First-principles data

gaseous Al(NH3)⁻, triplet, in loosely held pieces, anion of: amminealuminium
functional: ωB97X-D3(BJ)
aluminum–nitrogen distance: 3.315 Å

monoclinic ZrO2 (P21/c), Al on Zr's site, charge +1, spin 1, about C1 symmetry, nucleus: O with 3 Zr at 2.03 to 2.21 Å, 2.73 Å from the atom with the most spin
functional: r2SCAN on HSE06 geometries
remark: a lower, rearranged state exists
¹⁷O nuclear quadrupole coupling e²Qq/h: -1.38 MHz
∫(ρ↑ − ρ↓) dV over the atom's Voronoi cell: 0.067 electrons

InGaZnO4 (P2/m), phosphorus dopant on an oxygen site, ordered-cation cell, O site, neighbours 2 Ga + 2 Zn, d_avg = 2.03 Å, M = 0 μB (q = +1), M = 1 μB (q = 0), metastable at q = +1
functional: HISS
remark: one charge is never the lowest (negative U); one vibration describes it poorly; such values missed their lab check
mean number of phonons emitted (Huang–Rhys factor) on relaxing in charge state +1 from the charge 0 geometry: 41
effective phonon frequency ħΩ for charge state +1 in the +1/0 configuration coordinate diagram: 36 meV
effective phonon frequency ħΩ for charge state 0 in the +1/0 configuration coordinate diagram: 23 meV
0 K emission peak width (FWHM) for capture of a VBM hole by the 0 charge state: 0.34 eV

monoclinic Ga2O3, platinum dopant on a gallium site, minimum-energy configuration at every charge state
functional: DD-r2SCAN
remark: the supercell may bias an open shell's anisotropy; not checked against measurements
formation energy sensitivity to equibiaxial tensile strain in the (001) plane for the defect with charge 0, ∂E_form/∂ε: -119 meV/%
slope of defect formation energy vs. axial tensile strain, uniaxial stress in the [100] direction, q = 0: 0 meV/%

OH-terminated α-cristobalite SiO2(101) bearing 4.9 single Si–OH groups per square nanometer, C atom (in C7H20HfN3; bonded to 2 H, N and C; one of 2 alike) of the adsorbed product of the step O-Hf(NEtMe)3* + MeNH2 → O-Hf(NHMe)(NEtMe)2* + HNEtMe (earlier: Hf(NEtMe)4 binds at O-H and loses NEtMe as HNEtMe), at a coverage of 0.61/nm²
functional: r2SCAN+rVV10
remark: the product may have lower forms
r(C-H): 1.10 Å
r(C-N): 1.46 Å
bonded C–C distance: 1.52 Å
vertical offset Δz from the highest non-H atom of the pre-adsorption surface: 2.1 Å

the gas-phase protolysis TiCl4 + (CH3)2NNH2 → Ti(CH3N(CH3)NH)Cl3 + HCl
functional: transition-state theory with Eckart tunneling on ωB97M-V//ωB97X-D3(BJ)
remark: this method missed its lab check on rates
log10 of the high-pressure-limit rate constant (cm³ molecule⁻¹ s⁻¹) at 100 °C: -16.7
log10 of the high-pressure-limit rate constant (cm³ molecule⁻¹ s⁻¹) at 200 °C: -16.3
log10 of the high-pressure-limit rate constant (cm³ molecule⁻¹ s⁻¹) at 300 °C: -16.0
log10 of the high-pressure-limit rate constant (cm³ molecule⁻¹ s⁻¹) at 400 °C: -15.8

gaseous Hf(MeCp)Me, name: methyl(methylcyclopentadienyl)hafnium
functional: ωB97X-D3(BJ)
energy of zero-point vibrations: 3.951 eV

bare W(110) versus amorphous Si3N4 with 4.3 NH2 and 4.3 NH per nm², initial uptake of Mo(CO)6 after the inhibitor 3-hexyne (100 Pa; a full layer wherever it stays), p_precursor = 10 Pa
functional: transition-state theory on r2SCAN+rVV10 (no better than guessing on published processes)
remark: this method missed its lab check on sticking probabilities; first steps on ideal surfaces, not a film's selectivity; one patch of a glass that a learned potential made; the limits are for a further step that takes 1 s or no time; the slab has a lower form; this approach missed its lab check on selectivity; uptake on W(110) is rough
lower limit of log10 of the uptake-rate ratio W(110)/Si3N4 at 250 °C: -12.8
lower limit of log10 of the uptake-rate ratio W(110)/Si3N4 at 350 °C: -13.2
upper limit of the common logarithm of the uptake rate on W(110) divided by that on Si3N4, 250 °C: -11.1
upper limit of the common logarithm of the uptake rate on W(110) divided by that on Si3N4, 350 °C: -9.7